Computed values

AlSiSe (space group R-3m, no. 166); r2SCAN+rVV10; density of states effective mass for electrons: 1.6 m0; conduction-band effective DOS at 300 K: 5.3e+19 cm⁻³; CB1–CB2 separation: 0.33 eV; hole mass: 0.47 m0; valence band DOS mass: 1.0 m0; effective density of states in the valence band at 300 K: 2.5e+19 cm⁻³
Rh3TlSnS2 (space group R-3m, no. 166); DFT-r2SCAN; density of states effective mass for electrons: 3.7 m0; conduction-band effective DOS at 300 K: 1.8e+20 cm⁻³; CB1–CB2 separation: 0.44 eV; hole mass: 0.27 m0; valence band DOS mass: 0.41 m0; effective density of states in the valence band at 300 K: 6.5e+18 cm⁻³